Calculated properties

| Compound | Space group | Method | Result |
|---|---|---|---|
| Ca2Ni3Ga2 | C2/m | DFT (r2SCAN) | Fermi-level DOS projected onto Ca 3d orbitals (per eV per Ca atom) 0.28; Fermi-level DOS projected onto Ni 3d orbitals (per eV per Ni atom) 0.54; Fermi-level DOS projected onto Ga 4s orbitals (per eV per Ga atom) 0.061; Fermi-level DOS projected onto Ga 4p orbitals (per eV per Ga atom) 0.48 |
| Nb4CP2 | P-62m, hexagonal | DFT (r2SCAN) | Fermi-level DOS projected onto Nb 4d orbitals (per eV per Nb atom) 0.75; Fermi-level DOS projected onto C 2p orbitals (per eV per C atom) 0.13; Fermi-level DOS projected onto P 3p orbitals (per eV per P atom) 0.11 |
| LaNiPt | P-6m2 | DFT (r2SCAN) | Fermi-level DOS projected onto La 5d orbitals (per eV per La atom) 0.53; Fermi-level DOS projected onto La 4f orbitals (per eV per La atom) 0.037; Fermi-level DOS projected onto Ni 3d orbitals (per eV per Ni atom) 0.36; Fermi-level DOS projected onto Pt 5d orbitals (per eV per Pt atom) 0.17 |
| Sc3Te | P21/m, monoclinic | DFT (r2SCAN) | Fermi-level DOS projected onto Sc 3d orbitals (per eV per Sc atom) 0.61; Fermi-level DOS projected onto Te 5s orbitals (per eV per Te atom) 0.006; Fermi-level DOS projected onto Te 5p orbitals (per eV per Te atom) 0.054 |
| Y2Cu3Au | Fmmm | DFT (r2SCAN) | Fermi-level DOS projected onto Y 4d orbitals (per eV per Y atom) 0.82; Fermi-level DOS projected onto Cu 3d orbitals (per eV per Cu atom) 0.073; Fermi-level DOS projected onto Au 5d orbitals (per eV per Au atom) 0.056 |
| Gd2Co2Hg | Cmmm | DFT (r2SCAN) | Fermi-level DOS projected onto Gd 5d orbitals (per eV per Gd atom) 0.61; Fermi-level DOS projected onto Gd 4f orbitals (per eV per Gd atom) 0.027; Fermi-level DOS projected onto Co 3d orbitals (per eV per Co atom) 0.63; Fermi-level DOS projected onto Hg 5d orbitals (per eV per Hg atom) 0.022 |
| Ag8Zn3Ga2 | C2/m, monoclinic | DFT (r2SCAN) | Fermi-level DOS projected onto Ag 4d orbitals (per eV per Ag atom) 0.040; Fermi-level DOS projected onto Zn 3d orbitals (per eV per Zn atom) 0.006; Fermi-level DOS projected onto Ga 4s orbitals (per eV per Ga atom) 0.057; Fermi-level DOS projected onto Ga 4p orbitals (per eV per Ga atom) 0.49 |
| YP2O7 | Pa-3, cubic | DFT (r2SCAN) | Fermi-level DOS projected onto Y 4d orbitals (per eV per Y atom) 0.059; Fermi-level DOS projected onto P 3p orbitals (per eV per P atom) 0.004; Fermi-level DOS projected onto O 2p orbitals (per eV per O atom) 0.79 |
| Cr3C2 | Cmcm | DFT (r2SCAN) | Fermi-level DOS projected onto Cr 3d orbitals (per eV per Cr atom) 0.60; Fermi-level DOS projected onto C 2p orbitals (per eV per C atom) 0.057 |
| ordered Mg0.75Zn0.25Ag3 | P4/mmm, tetragonal | DFT (r2SCAN) | Fermi-level DOS projected onto Ag 4d orbitals (per eV per Ag atom) 0.035; Fermi-level DOS projected onto Zn 3d orbitals (per eV per Zn atom) 0.003 |
| HfTaMo | Amm2 | DFT (r2SCAN) | Fermi-level DOS projected onto Hf 5d orbitals (per eV per Hf atom) 0.89; Fermi-level DOS projected onto Ta 5d orbitals (per eV per Ta atom) 0.79; Fermi-level DOS projected onto Mo 4d orbitals (per eV per Mo atom) 0.59 |
| Zn12Al17 | I-43m, cubic | DFT (r2SCAN) | Fermi-level DOS projected onto Zn 3d orbitals (per eV per Zn atom) 0.014; Fermi-level DOS projected onto Al 3p orbitals (per eV per Al atom) 0.25 |